Computed values

Q: What does r2SCAN+U give for Sr2FeMoO6 (C2/m, No. 12)?
A: The Im ε$_{inter}$ at ħω = 0.5 eV is 0.13, the Im ε$_{inter}$ at ħω = 0.75 eV is 1.6, the Im ε$_{inter}$ at ħω = 1 eV is 8.2, the Im ε$_{inter}$ at ħω = 1.25 eV is 3.5, the Im ε$_{inter}$ at ħω = 1.5 eV is 2.6 and the Im ε$_{inter}$ at ħω = 2 eV is 0.31.

Q: What does DFT-r2SCAN give for BaMg$_{5}$Ga$_{3}$ (Cmcm)?
A: The Im ε$_{inter}$ at ħω = 3 eV is 11 and the Im ε$_{inter}$ at ħω = 5 eV is 3.0.

Task: estimate the r2SCAN+rVV10 result for Ba$_{2}$Pt$_{3}$AuBi$_{4}$ (P-4m2).
Answer: Im ε$_{inter}$ at ħω = 3 eV 9.8 and Im ε$_{inter}$ at ħω = 5 eV 8.6

Task: estimate the DFT-r2SCAN result for CoSn-type NiIn.
Answer: Im ε$_{inter}$ at ħω = 3 eV 10 and Im ε$_{inter}$ at ħω = 5 eV 8.1

Task: estimate the r2SCAN+rVV10 result for LaTe$_{2}$S (Cmcm).
Answer: Im ε$_{inter}$ at ħω = 0.5 eV 13, Im ε$_{inter}$ at ħω = 0.75 eV 22, Im ε$_{inter}$ at ħω = 1 eV 7.0, Im ε$_{inter}$ at ħω = 1.25 eV 3.2, Im ε$_{inter}$ at ħω = 1.5 eV 1.9 and Im ε$_{inter}$ at ħω = 2 eV 3.6

Q: What does DFT-r2SCAN give for Nb$_{7}$B$_{6}$C$_{3}$ (Cmmm)?
A: The Im ε$_{inter}$ at ħω = 3 eV is 16 and the Im ε$_{inter}$ at ħω = 5 eV is 12.

Task: estimate the DFT-r2SCAN result for Rh$_{2}$ZnGa (Fm-3m).
Answer: Im ε$_{inter}$ at ħω = 0.5 eV 12, Im ε$_{inter}$ at ħω = 0.75 eV 12, Im ε$_{inter}$ at ħω = 1 eV 14, Im ε$_{inter}$ at ħω = 1.25 eV 14, Im ε$_{inter}$ at ħω = 1.5 eV 15 and Im ε$_{inter}$ at ħω = 2 eV 16

Q: What does DFT-r2SCAN give for AgAl$_{6}$ (P-1)?
A: The Im ε$_{inter}$ at ħω = 0.5 eV is 164, the Im ε$_{inter}$ at ħω = 0.75 eV is 76, the Im ε$_{inter}$ at ħω = 1 eV is 43, the Im ε$_{inter}$ at ħω = 1.25 eV is 28, the Im ε$_{inter}$ at ħω = 1.5 eV is 23 and the Im ε$_{inter}$ at ħω = 2 eV is 32.

Task: estimate the DFT-r2SCAN result for Sc2Zn6Si3 (P-62m).
Answer: Im ε$_{inter}$ at ħω = 0.5 eV 15, Im ε$_{inter}$ at ħω = 0.75 eV 27, Im ε$_{inter}$ at ħω = 1 eV 24, Im ε$_{inter}$ at ħω = 1.25 eV 28, Im ε$_{inter}$ at ħω = 1.5 eV 32 and Im ε$_{inter}$ at ħω = 2 eV 31

Q: What does DFT-r2SCAN give for LaTa4N6 (Cmcm)?
A: The Im ε$_{inter}$ at ħω = 0.5 eV is 21, the Im ε$_{inter}$ at ħω = 0.75 eV is 14, the Im ε$_{inter}$ at ħω = 1 eV is 13, the Im ε$_{inter}$ at ħω = 1.25 eV is 16, the Im ε$_{inter}$ at ħω = 1.5 eV is 28 and the Im ε$_{inter}$ at ħω = 2 eV is 19.

Task: estimate the DFT-r2SCAN result for Ba$_{3}$ZnGa$_{2}$ (Cmmm).
Answer: Im ε$_{inter}$ at ħω = 0.5 eV 69, Im ε$_{inter}$ at ħω = 0.75 eV 43, Im ε$_{inter}$ at ħω = 1 eV 29, Im ε$_{inter}$ at ħω = 1.25 eV 20, Im ε$_{inter}$ at ħω = 1.5 eV 20 and Im ε$_{inter}$ at ħω = 2 eV 13

Task: estimate the DFT-r2SCAN result for ScNi$_{2}$Ge (Cmcm).
Answer: Im ε$_{inter}$ at ħω = 0.5 eV 26, Im ε$_{inter}$ at ħω = 0.75 eV 34, Im ε$_{inter}$ at ħω = 1 eV 30, Im ε$_{inter}$ at ħω = 1.25 eV 34, Im ε$_{inter}$ at ħω = 1.5 eV 28 and Im ε$_{inter}$ at ħω = 2 eV 18

Task: estimate the DFT-r2SCAN result for Sr2Zn4GaSn3 (P-4m2).
Answer: Im ε$_{inter}$ at ħω = 0.5 eV 39, Im ε$_{inter}$ at ħω = 0.75 eV 19, Im ε$_{inter}$ at ħω = 1 eV 13, Im ε$_{inter}$ at ħω = 1.25 eV 11, Im ε$_{inter}$ at ħω = 1.5 eV 17 and Im ε$_{inter}$ at ħω = 2 eV 22

Task: estimate the DFT-r2SCAN result for Sc$_{2}$FeAuC (P4/mmm).
Answer: Im ε$_{inter}$ at ħω = 3 eV 11 and Im ε$_{inter}$ at ħω = 5 eV 7.4

Q: What does DFT-r2SCAN give for Ca$_{2}$Ni$_{4}$GeSi (P-3m1)?
A: The Im ε$_{inter}$ at ħω = 0.5 eV is 16, the Im ε$_{inter}$ at ħω = 0.75 eV is 7.2, the Im ε$_{inter}$ at ħω = 1 eV is 5.8, the Im ε$_{inter}$ at ħω = 1.25 eV is 9.1, the Im ε$_{inter}$ at ħω = 1.5 eV is 15 and the Im ε$_{inter}$ at ħω = 2 eV is 9.3.

Q: What does DFT-r2SCAN give for Ca$_{2}$Pt$_{7}$ (R-3m)?
A: The Im ε$_{inter}$ at ħω = 3 eV is 10 and the Im ε$_{inter}$ at ħω = 5 eV is 6.2.